PBEsol predicts that fluorite-type CoSi<sub>2</sub> (Fm-3m, no. 225) has a density of states within about 0.2 eV of the Fermi level of 0.339 states/eV per atom, a mean Fermi velocity of 7.560 10⁵ m/s, a shear modulus (Hill average) of 72.93 GPa, a Young's modulus (Hill average) of 194.5 GPa, an elastic constant C11 of 262.3 GPa and an elastic constant C12 of 160.9 GPa. As measured, it has a Young's modulus of 160 GPa, a C11 of 225 GPa (single crystal, 298 K, ultrasonic) and a C12 of 138 GPa (single crystal, 298 K, ultrasonic).

PBE gives HgCdTe2 (F-43m) a computed band gap of 0.00 eV.

LAK gives NbVO<sub>5</sub> (Cm, no. 8) (biaxially strained by +1.5% in the (001) plane) a hole mass (harmonic mean over directions) of 2.127 m_e.

PBEsol gives LuTe (Fm-3m) (on the lattice of LuSe) an elastic constant C44 of 2.55 GPa and a Poisson's ratio (Hill average) of 0.381.

PBE0@PBE predicts that Al<sub>4</sub>P<sub>3</sub>As (Amm2, no. 38) (biaxially strained by -1.2% in the (001) plane) has a computed band gap of 2.52 eV.

r²SCAN+D3(BJ) gives Cd4Se2STe (Pmm2) (+3% uniaxial strain along [100]) a computed band gap of 0.95 eV.

PBE predicts that BaSrTi<sub>2</sub>O<sub>6</sub> (I4mm, no. 107) has an energy of formation of -3.11 eV per atom.

LDA gives InPbTe (R-3m, no. 166) an energy of formation of -0.03 eV per atom.